DFT results

When the reaction Y-O + NH3 → Y-NH2 + H-O of one molecule with one Y-O bond in amorphous phase of Y₂O₃ (at one 2.21 Å bond picked as typical, with the attacked Y bonded to 6 O, and the leaving O to 4 Y at angles of 94°, 106° and 132° to the bond, with the molecule beside it, before it reacts) is calculated with r2SCAN+rVV10 (remark: a learned potential made the glass; other bonds change too), the Bader atomic charge Q of the attacked yttrium centre is 2.19 e, the Bader charge of the leaving oxygen is -1.43 e, the Bader charge on the N atom of the molecule is -1.47 e and the Bader effective charge of the H atom that undergoes transfer is 0.49 e.